Computed values

Within DFT-PBEsol, CdZn₂HgSeTe₃ in Cm (remark: doubtful: the gap is so narrow that the bands may be inverted) is found to have an effective mass of electrons of 0.03 m_0.
Within DFT-PBEsol, LaCuO3 in R-3c (+1.2% uniaxial strain along [11-20]) (remark: without LO-TO splitting) is found to have a highest-frequency Γ mode without LO–TO splitting of 588 1/cm.